Calculations on BeMgCd2Te3Se (Cm) with DFT-PBEsol (remark: doubtful) yield a total (electronic + ionic) dielectric constant of 10.